Calculated properties

At the DFT-LDA level, the (110) cubic InN surface (5.4-Å-thick slab) shows an ionization potential of 5.5 eV.
At the DFT-LDA level, the (010) SnSi2 surface [Imm2] (18.4 Å thick hydrogen-passivated film) shows an ionization potential of 4.5 eV.